When the nonpolar orthorhombic Pbcn polymorph of HfO2 at cation fractions of 6.25% Y and 6.25% Nb (epitaxially strained to the (001) plane of the polar phase at 0% biaxial strain, in its own lowest-energy orientation, single Hf28Y2Nb2O64 SQS) is calculated with r2SCAN+rVV10, the effective coordination number of O is 2.9 and the d_mean(O), bond length is 2.087 Å.

We ran r2SCAN+rVV10 on polar orthorhombic (Pca21) HfO2 with Sr on 3.12% of the cation sites and Mo on 3.12% of the cation sites (stress-free, one quasi-random Hf30SrMoO64 cell) and found that its effective coordination number of O is 3.3 and its d_mean(O), bond length is 2.121 Å.

When Mg-doped polar orthorhombic Hf0.5Zr0.5O2 (Pca2₁) with Mg on 6.25% of cation sites and charge-compensating vacancies on 3.12% of O sites (epitaxially strained to the (001) plane of the polar phase at 0% biaxial strain, in its own lowest-energy orientation, single Hf15Zr15Mg2O62 SQS) is calculated with r2SCAN+rVV10, the effective coordination number of O is 3.4 and the d_mean(O), bond length is 2.129 Å.

When polar orthorhombic (Pca21) ZrO2 with Zn on 6.25% of the cation sites and Mo on 6.25% of the cation sites (fully relaxed, single Zr28Zn2Mo2O64 SQS) is calculated with r2SCAN+rVV10, the effective coordination number of O is 3.2 and the d_mean(O), bond length is 2.117 Å.

When antipolar Pbca-HfO2 with 6.25% of the host cations replaced by calcium and 12.5% by tantalum (fully relaxed, single Hf26Ta4Ca2O64 SQS) is calculated with r2SCAN+rVV10, the effective coordination number of O is 3.3 and the d_mean(O), bond length is 2.120 Å.

When antipolar orthorhombic (Pbca) Hf0.5Zr0.5O2 with La on 6.25% of the cation sites, compensating vacancies on 1.56% of the O sites and uncompensated vacancies on 1.56% of the O sites (stress-free, one quasi-random Hf15Zr15La2O62 cell) is calculated with r2SCAN+rVV10, the effective coordination number of O is 3.4 and the d_mean(O), bond length is 2.143 Å.

When monoclinic (P21/c) HfO2 with Al on 12.5% of the cation sites and Mo on 6.25% of the cation sites (stress-free, one quasi-random Hf26Al4Mo2O64 cell) is calculated with r2SCAN+rVV10, the effective coordination number of O is 3.1 and the d_mean(O), bond length is 2.065 Å.

We ran r2SCAN+rVV10 on antipolar orthorhombic (Pbca) ZrO2 with Si on 6.25% of the cation sites and Ti on 6.25% of the cation sites (stress-free, one quasi-random Zr28Si2Ti2O64 cell) and found that its effective coordination number of O is 3.1 and its d_mean(O), bond length is 2.084 Å.

When vacancy-compensated Sc-doped rocksalt Zn0.67Mg0.33O (Sc on 12.5% and vacancies on 6.25% of all cation sites) (fully relaxed, single Zn23Mg16Sc6O48 SQS) is calculated with r2SCAN+rVV10, the effective coordination number of O is 5.4 and the d_mean(O), bond length is 2.107 Å.

We ran r2SCAN+rVV10 on Sr-doped antipolar orthorhombic Pbca Hf0.25Zr0.75O2 with 3.12% Sr on the cation sites and 1.56% charge-compensating O vacancies on the O sites (fully relaxed, single Zr24Hf7SrO63 SQS) and found that its effective coordination number of O is 3.4 and its d_mean(O), bond length is 2.142 Å.